Calculated properties

* AgGaSnSe4 [I-4]: r2SCAN+rVV10 mean Bader charge on silver atoms 0.30 e, mean Bader charge on gallium atoms 1.06 e, mean Bader charge on tin atoms 1.26 e, mean Bader charge on selenium atoms -0.66 e
* Y3Cu2Ge3 [Cmcm, no. 63]: DFT (r2SCAN) plasma energy ħω_p 2.60 eV, root mean square (RMS) electron velocity on the Fermi surface 3.77 ×10⁵ m/s, ρλ 29.2 ×10⁻¹⁶ Ω m², smallest intraband plasma frequency 2.56 eV, ħω_p (max) 2.63 eV, ρλ product along the best axis 28.3 ×10⁻¹⁶ Ω m²
* PbNb3S6 [P63/mcm, no. 193]: DFT (r2SCAN) stiffness matrix element C11 164 GPa, stiffness matrix element C12 47.1 GPa, stiffness matrix element C13 26.4 GPa, stiffness matrix element C33 106 GPa, stiffness matrix element C44 28.1 GPa
* Fe6IrSi [P4/mmm, no. 123]: DFT (r2SCAN) μ_Ir 0.92 μB, μ_Si -0.12 μB
* InNbO4 [C2/m, no. 12]: hybrid DFT (HSE06) computed band-gap energy 5.06 eV
* CaRu2Ga2B [P4/mmm]: DFT (r2SCAN) shear elastic modulus 84.2 GPa, elastic modulus (E) 209 GPa, lateral contraction ratio ν 0.24, volumetric mass density 6.84 g/cm^3, bulk modulus (K) 131 GPa, A_U 0.71
* Ta5Mo4Ir [P4/mmm, no. 123]: DFT (r2SCAN) n(Ta 5d) per atom summed over filled states 3.9, centroid of the occupied Ta 5d PDOS (E_F = 0) -2.46 eV, n(Mo 4d) per atom summed over filled states 5.3, centroid of the occupied Mo 4d PDOS (E_F = 0) -2.14 eV, n(Ir 5d) per atom summed over filled states 7.9, centroid of the occupied Ir 5d PDOS (E_F = 0) -3.83 eV
* K3Ga3As4 [Pnna, no. 52]: hybrid DFT (HSE06) computed band-gap energy 1.78 eV
* Mg2NiRh [P4/mmm, no. 123]: DFT (r2SCAN) real part ε_1 of the complex permittivity for 633 nm light -9.5, imaginary part of the dielectric function at 633 nm 17
* SmCoSi3 [I4mm]: DFT (r2SCAN) shear elastic modulus 78.1 GPa, elastic modulus (E) 195 GPa, lateral contraction ratio ν 0.25, volumetric mass density 6.14 g/cm^3, bulk modulus (K) 129 GPa, A_U 0.01
* Y3HfIr4 [P4/mmm, no. 123]: DFT (r2SCAN) mean Bader charge on yttrium atoms 1.69 e, mean Bader charge on hafnium atoms 1.83 e, mean Bader charge on iridium atoms -1.72 e
* TaNbSi [Fmmm]: DFT (r2SCAN) Ta 5d PDOS at E_F (states/eV/Ta atom) 0.61, Nb 4d PDOS at E_F (states/eV/Nb atom) 0.72, Si 3p PDOS at E_F (states/eV/Si atom) 0.053